Computed values

LiMo4N5 (space group R3m) | r2SCAN | logarithmic mean energy of the phonons that couple 29.8 meV | London penetration depth without defects in r2SCAN 93 nm | coherence length without defects in r2SCAN 6 nm | spread of the superconducting gap over the Fermi surface in r2SCAN 71 % | product of λ and the phonons' mean square energy in r2SCAN 1633 meV²
Al2B8MgMo (space group P6/mmm) | r2SCAN | logarithmic mean energy of the phonons that couple 33.7 meV | London penetration depth without defects in r2SCAN 54 nm | coherence length without defects in r2SCAN 193 nm | spread of the superconducting gap over the Fermi surface in r2SCAN 83 % | product of λ and the phonons' mean square energy in r2SCAN 1469 meV²